DFT results

orthorhombic TaW$_{2}$SiGe in Pmc2$_{1}$, orthorhombic by DFT-r2SCAN -> density of states within about 0.4 eV of the Fermi level 0.552 states/eV per atom